Simulation summary

DFT (r2SCAN) run on amorphous InGaZnO4, O atom (bonded to 2 In and 1 Zn; 3.36 Å from the defect) at an O vacancy (charge +2; the missing O was bonded to 2 In and 1 Ga; nearest metals Ga at 2.4 Å, In at 2.5 Å, In at 2.5 Å, Ga at 3.0 Å and Zn at 3.1 Å) (remark: not checked against measurements; a learned potential made the glass; without the cell's charged background, about 0.2 eV higher per unit of positive charge; with the core hole its sign may differ) finished: O 1s XPS binding energy shift (initial-state approximation) referenced to the mean of all O sites in the defect-free film = -0.09 eV, ΔE_B(O 1s, initial state) with respect to the same site in the defect-free cell = 0.26 eV